{"formula": "ordered GaP0.5As0.5", "sg": "P3m1", "case": "+4.5% biaxial strain in the (0001) plane", "xc": "GFN1-xTB (tight binding)", "energy relative to the unstrained cell [meV/atom]": 35.17, "mean in-plane stress, positive in tension [GPa]": 5.038}
{"formula": "BaCa2Fe6O12", "sg": "P-6", "xc": "r2SCAN meta-GGA", "net moment [μB per atom]": 0.00}
{"formula": "ScFePd", "sg": "Imma", "xc": "DFT (PBE)", "net moment [μB per atom]": 0.70}
{"formula": "ordered GeSe0.5Te0.5", "sg": "Cm", "case": "-0.75% uniaxial strain along [010]", "xc": "DFT (PBEsol)", "calculated band gap [eV]": 0.19}